Computed values

Within LDA, a Sb(Si) center in high-pressure clinoenstatite (MgSiO3) (1/12 substitution) (remark: doubtful: it includes the strain energy of another functional's geometry) is found to have a substitution energy E_sub of 6.74 eV. chalcopyrite ZnSiSb2 (110) (8.5 Å thick layer) was studied in r2SCAN, where its CBM depth below vacuum equals 4.60 eV. Within PET-OMAD-S (machine-learned potential), MoNiSi (space group Pnma) is found to have a cell volume per atom of 12.4 Å³ per atom. Within HISS, AuCoO2 (11-20) (space group R-3m, No. 166) (12.9 Å thick layer) is found to have a maximum local spin moment of 2.988 μ_B. Within v2-sregTM, PdPtGe (11-20) (space group P3m1, No. 156) (8.1 Å thick layer) (remark: doubtful) is found to have a density of electronic states g(E) within roughly 0.2 eV on either side of the Fermi level of 0.509 states/eV per atom. Within LDA, a V(Mg)[0] center in MgScCu2Ga2 (space group P-3m1, No. 164) (supercell of 36 atoms) is found to have a density of electronic states g(E) within roughly 0.4 eV on either side of the Fermi level of 0.478 states/eV per atom. A Pt(Pd) center in ZrPd2O6 (space group P-31m, No. 162) (1/6 substitution) was studied in LDA (remark: doubtful: it includes the strain energy of another functional's geometry), where its substitution energy E_sub equals -0.36 eV. Y3PdAg2 (110) (space group P4/mmm, No. 123) (5.0 Å thick layer) was studied in vdW-DF3-opt2, where its WF equals 3.37 eV.